{"formula": "gaseous Mg(EtCp)(NH2)", "case": "name: amido(ethylcyclopentadienyl)magnesium", "xc": "binary-encounter-Bethe (BEB) theory on G0W0 levels//ωB97X-D3(BJ)", "remark": "not checked against measurements", "electron impact energy at maximum σ_ion [eV]": 70}
{"formula": "gaseous GeH2F2", "case": "name: difluorogermane", "xc": "binary-encounter-Bethe (BEB) theory on G0W0 levels//ωB97X-D3(BJ)", "remark": "not checked against measurements", "electron impact energy at maximum σ_ion [eV]": 96}
{"formula": "gaseous TeMe(NEt2)", "case": "name: (diethylamido)(methyl)tellurium", "xc": "binary-encounter-Bethe (BEB) theory on Hartree-Fock orbitals with an ωB97M-V threshold", "remark": "not checked against measurements", "electron impact energy at maximum σ_ion [eV]": 69}
{"formula": "gaseous InMe3(NH3)", "case": "name: amminetrimethylindium", "xc": "binary-encounter-Bethe (BEB) theory on G0W0 levels//ωB97X-D3(BJ)", "remark": "not checked against measurements", "electron impact energy at maximum σ_ion [eV]": 72}
{"formula": "gaseous SiHMe(OEt)2", "case": "name: diethoxy(methyl)silane (DEMS)", "xc": "binary-encounter-Bethe (BEB) theory on G0W0 levels//ωB97X-D3(BJ)", "remark": "not checked against measurements", "electron impact energy at maximum σ_ion [eV]": 77}
{"formula": "gaseous Te(NH2)(NEtMe)", "case": "name: amido(ethylmethylamido)tellurium", "xc": "binary-encounter-Bethe (BEB) theory on G0W0 levels//ωB97X-D3(BJ)", "remark": "not checked against measurements", "electron impact energy at maximum σ_ion [eV]": 68}
{"formula": "gaseous GaCl2(NSi2H6)", "case": "name: dichloro(disilylamido)gallium", "xc": "binary-encounter-Bethe (BEB) theory on G0W0 levels//ωB97X-D3(BJ)", "remark": "not checked against measurements", "electron impact energy at maximum σ_ion [eV]": 68}
{"formula": "gaseous GaH2(OH)", "case": "name: dihydrido(hydroxo)gallium", "xc": "binary-encounter-Bethe (BEB) theory on G0W0 levels//ωB97X-D3(BJ)", "remark": "not checked against measurements", "electron impact energy at maximum σ_ion [eV]": 86}
{"formula": "gaseous Mg(NEt2)(OH)", "case": "name: (diethylamido)(hydroxo)magnesium", "xc": "binary-encounter-Bethe (BEB) theory on G0W0 levels//ωB97X-D3(BJ)", "remark": "not checked against measurements", "electron impact energy at maximum σ_ion [eV]": 72}
{"formula": "gaseous AlH(OH2)", "case": "name: aquahydridoaluminium", "xc": "binary-encounter-Bethe (BEB) theory on G0W0 levels//ωB97X-D3(BJ)", "remark": "not checked against measurements; a structure keeps a stray imaginary mode", "electron impact energy at maximum σ_ion [eV]": 50}
{"formula": "gaseous BH2(CO)", "case": "name: carbonyldihydridoboron", "xc": "binary-encounter-Bethe (BEB) theory on G0W0 levels//ωB97X-D3(BJ)", "remark": "not checked against measurements", "electron impact energy at maximum σ_ion [eV]": 80}
{"formula": "gaseous GaMe3(NHMe2)", "case": "name: (dimethylamine)trimethylgallium", "xc": "binary-encounter-Bethe (BEB) theory on G0W0 levels//ωB97X-D3(BJ)", "remark": "not checked against measurements", "electron impact energy at maximum σ_ion [eV]": 73}